Simulation summary

NaErP2S6 [P-1] was studied in HSE06 under pressure (with r²SCAN's cells and pressures) (remark: 4f levels left out), where its volume deformation potential aV of the smallest direct HSE06 gap equals 0.83 eV.

Within HSE06 under pressure (with r²SCAN's cells and pressures), HgF2 [Fm-3m] is found to have a volume deformation potential aV of the smallest direct HSE06 gap of -0.21 eV.